DFT results

According to r2SCAN meta-GGA, MgZnO2 (Pmc21) with Sb on 12.5% of the Zn sites (2.6×10²¹ cm⁻³) (ordered alloy, periodic array of neutral dopants, at the undoped r2SCAN lattice, site symmetry m, no spin-orbit coupling) (remark: not checked against measurements; the host is distorted throughout the cell; another form is close in energy, and other methods may prefer it) has a theoretical mean energy of the minority-spin impurity band in the gap (above the valence band edge) of 1.26 eV, a theoretical bottom of the minority-spin impurity band in the gap (above the valence band edge) of 0.90 eV, a theoretical top of the minority-spin impurity band in the gap (above the valence band edge) of 1.38 eV, a filling of the minority-spin impurity band in the gap of 100 %, a share on Sb of the minority-spin impurity band in the gap of 27 % and a share on Sb's neighbors of the minority-spin impurity band in the gap of 59 %.

According to r2SCAN meta-GGA, MgZnO₂, Pmc2₁ phase, with 12.5% of Zn replaced by Mo (2.6 × 10^21 cm^-3) (ordered-alloy crystal, periodically repeated neutral dopant, fixed undoped r2SCAN cell, mirror-only (m) site, no spin–orbit coupling) (remark: not checked against measurements; the host is distorted throughout the cell; another form is close in energy, and other methods may prefer it; the valence band edge is ill-defined) has a theoretical mean energy of the minority-spin impurity band in the gap (above the valence band edge) of 1.73 eV, a theoretical bottom of the minority-spin impurity band in the gap (above the valence band edge) of 1.21 eV, a theoretical top of the minority-spin impurity band in the gap (above the valence band edge) of 1.92 eV, a filling of the minority-spin impurity band in the gap of 100 %, a share on Mo of the minority-spin impurity band in the gap of 3 % and a share on Mo's neighbors of the minority-spin impurity band in the gap of 2 %.

According to TASK on r2SCAN geometries, InAlP₂:Ge (P-4m2, 12.5% of Al sites, [Ge] = 1.4×10²¹ cm⁻³) (ordered alloy phase, periodic dopants in the neutral charge state, undoped r2SCAN lattice vectors, spin-orbit effects omitted) (remark: not checked against measurements) has a theoretical mean energy of the minority-spin impurity band in the gap (above the valence band edge) of 2.32 eV, a theoretical bottom of the minority-spin impurity band in the gap (above the valence band edge) of 2.04 eV, a theoretical top of the minority-spin impurity band in the gap (above the valence band edge) of 2.43 eV, a filling of the minority-spin impurity band in the gap of 1 %, a share on Ge of the minority-spin impurity band in the gap of 30 % and a share on Ge's neighbors of the minority-spin impurity band in the gap of 44 %.

According to TASK on r2SCAN geometries, bulk AlSb (F-43m) in which 1.56% of the aluminum sites are occupied by carbon (impurity density 2.7×10²⁰ cm⁻³) (periodically arranged neutral impurities, cell dimensions from r2SCAN+rVV10 for the undoped crystal, no spin-orbit interaction) (remark: not checked against measurements) has a theoretical mean energy of the minority-spin impurity band in the gap (above the valence band edge) of 1.08 eV, a theoretical bottom of the minority-spin impurity band in the gap (above the valence band edge) of 0.79 eV, a theoretical top of the minority-spin impurity band in the gap (above the valence band edge) of 1.15 eV, a filling of the minority-spin impurity band in the gap of 6 %, a share on C of the minority-spin impurity band in the gap of 17 % and a share on C's neighbors of the minority-spin impurity band in the gap of 50 %.

At the HSE06 on r2SCAN geometries level, 3C-SiC:Cd (F-43m, [Cd] = 1.5×10²¹ cm⁻³, 3.12% of C sites) (periodically doped with neutral impurities, r2SCAN cell parameters from before doping, excluding SOC) (remark: not checked against measurements) shows a theoretical mean energy of the minority-spin impurity band in the gap (above the valence band edge) of 2.42 eV, a theoretical bottom of the minority-spin impurity band in the gap (above the valence band edge) of 2.30 eV, a theoretical top of the minority-spin impurity band in the gap (above the valence band edge) of 2.68 eV, a filling of the minority-spin impurity band in the gap of 100 %, a share on Cd of the minority-spin impurity band in the gap of 24 % and a share on Cd's neighbors of the minority-spin impurity band in the gap of 28 %.

At the HSE06 on r2SCAN geometries level, MgZnO₂, Pmc2₁ phase, with 12.5% of Zn replaced by Nb (2.6 × 10^21 cm^-3) (ordered-alloy crystal, periodically repeated neutral dopant, fixed undoped r2SCAN cell, mirror-only (m) site, no spin–orbit coupling) (remark: not checked against measurements; the host is distorted throughout the cell; another form is close in energy, and other methods may prefer it) shows a theoretical mean energy of the minority-spin impurity band in the gap (above the valence band edge) of 3.33 eV, a theoretical bottom of the minority-spin impurity band in the gap (above the valence band edge) of 2.74 eV, a theoretical top of the minority-spin impurity band in the gap (above the valence band edge) of 3.48 eV, a filling of the minority-spin impurity band in the gap of 100 %, a share on Nb of the minority-spin impurity band in the gap of 3 % and a share on Nb's neighbors of the minority-spin impurity band in the gap of 2 %.

At the HSE06 on r2SCAN geometries level, AlN (P63mc) with Pb on 2.78% of the Al sites (1.3×10²¹ cm⁻³) (periodic array of neutral dopants, at the undoped r2SCAN lattice, no spin-orbit coupling) (remark: not checked against measurements) shows a theoretical mean energy of the minority-spin impurity band in the gap (above the valence band edge) of 4.31 eV, a theoretical bottom of the minority-spin impurity band in the gap (above the valence band edge) of 4.11 eV, a theoretical top of the minority-spin impurity band in the gap (above the valence band edge) of 4.39 eV, a filling of the minority-spin impurity band in the gap of 0.0 %, a share on Pb of the minority-spin impurity band in the gap of 36 % and a share on Pb's neighbors of the minority-spin impurity band in the gap of 50 %.